DFT results

- CsYCdSe3 (space group Cmcm), (010) surface: band alignment in G0W0 (on r2SCAN's bands) quasiparticle ionisation energy (IE) from G_0W_0 4.29 eV, electron affinity from one-shot GW 0.55 eV
- (110) B3 aluminium antimonide surface, against: water: band alignment in G0W0 (on r2SCAN's bands) quasiparticle ionisation energy (IE) from G_0W_0 5.70 eV, G0W0 driving force for photocatalytic hydrogen evolution at pH 7 0.31 eV, G0W0 driving force for oxygen evolution at pH 7 0.45 eV, lower of the G0W0 driving forces for HER and OER on the most stable facet at pH 7 0.31 eV; vs expt.: ionisation energy 5.15 eV (single crystal, (110) face, photoelectric threshold)
- (100) Mg$_4$TiN$_4$ surface (space group Cmcm, no. 63): G0W0 from r2SCAN, with the vacuum from r2SCAN quasiparticle ionisation energy (IE) from G_0W_0 5.40 eV, electron affinity from one-shot GW 1.93 eV
- (10-14) KScS$_2$ surface (space group R-3m, no. 166): band alignment in G0W0 (on r2SCAN's bands) quasiparticle ionisation energy (IE) from G_0W_0 5.82 eV, G0W0 electron affinity of the most stable surface 2.31 eV
- (10-10) RaTiO$_3$ surface (space group R3m, no. 160): band alignment in G0W0 (on r2SCAN's bands) (remark: from the mean of two faces 0.5 eV apart) quasiparticle ionisation energy (IE) from G_0W_0 6.84 eV, G0W0 electron affinity of the most stable surface 2.23 eV
- (10-17) Li$_2$Cd$_3$O$_4$ surface (space group R-3m, no. 166), against: water: G0W0 from r2SCAN, with the vacuum from r2SCAN quasiparticle ionisation energy (IE) from G_0W_0 5.70 eV, electron affinity from one-shot GW 3.64 eV
- Ruddlesden-Popper Ba2SnO4 (space group I4/mmm), (001) surface: band alignment in G0W0 (on r2SCAN's bands) quasiparticle ionisation energy (IE) from G_0W_0 5.26 eV, G0W0 electron affinity of the most stable surface 0.34 eV
- (0001) cadmium phosphorus triselenide surface (space group R-3, no. 148): band alignment in G0W0 (on r2SCAN's bands) quasiparticle ionisation energy (IE) from G_0W_0 6.78 eV, G0W0 electron affinity of the most stable surface 4.39 eV
- (010) RbAgBi$_2$O$_4$ surface (space group C2/m, no. 12), atoms: as cut, against: InP: band alignment in G0W0 (on r2SCAN's bands) quasiparticle ionisation energy (IE) from G_0W_0 5.94 eV, electron affinity from one-shot GW 2.75 eV, G0W0 conduction band offset relative to InP 1.79 eV, G0W0 valence band offset (hole barrier) from InP -0.04 eV, G0W0 limiting barrier height from InP -0.04 eV
- ScAsTe (space group Pnma), (101) surface: band alignment in G0W0 (on r2SCAN's bands) quasiparticle ionisation energy (IE) from G_0W_0 4.74 eV, G0W0 electron affinity of the most stable surface 4.13 eV
- (010) ScInTe$_3$ surface (space group Cmc2$_1$, no. 36): band alignment in G0W0 (on r2SCAN's bands) quasiparticle ionisation energy (IE) from G_0W_0 5.99 eV, G0W0 electron affinity of the most stable surface 4.65 eV
- (11-1) Dy$_3$NTe$_3$ surface (space group P2$_1$/c, no. 14): band alignment in G0W0 (on r2SCAN's bands) (remark: about 0.9 eV more on a face of like energy; 4f levels left out) quasiparticle ionisation energy (IE) from G_0W_0 5.85 eV, electron affinity from one-shot GW 3.68 eV, energy barrier for hole injection from silicon at the most stable face in one-shot GW -0.08 eV
- Sr3Ga2O6 (space group I4/mmm), (001) surface: band alignment in G0W0 (on r2SCAN's bands) quasiparticle ionisation energy (IE) from G_0W_0 5.68 eV, G0W0 electron affinity of the most stable surface 2.21 eV
- (110) chalcopyrite MgSnAs$_2$ surface, against: GaAs: band alignment in G0W0 (on r2SCAN's bands) quasiparticle ionisation energy (IE) from G_0W_0 5.97 eV, electron affinity from one-shot GW 4.61 eV, G0W0 conduction band offset relative to GaAs -0.45 eV, G0W0 valence band offset (hole barrier) from GaAs 0.23 eV, G0W0 limiting barrier height from GaAs -0.45 eV
- (11-1) ordered Hf$_{0.5}$Zr$_{0.5}$O$_2$ surface (space group P2$_1$/c, no. 14): band alignment in G0W0 (on r2SCAN's bands) quasiparticle ionisation energy (IE) from G_0W_0 8.82 eV, electron affinity from one-shot GW 2.90 eV
- (010) orthorhombic beryllium silicon nitride surface: band alignment in G0W0 (on r2SCAN's bands) quasiparticle ionisation energy (IE) from G_0W_0 8.45 eV, G0W0 electron affinity of the most stable surface 1.04 eV